DFT results

According to r²SCAN+D3(BJ), a sheet of Hf3SSe2Te3 (R3) (1 layer) has an E_vac − E_CBM of 4.7 eV.

According to r²SCAN+rVV10, the (11-20) surface of LaPbSbO6 (P312) (10.9 Å film) has an E_vac − E_CBM of 4.9 eV.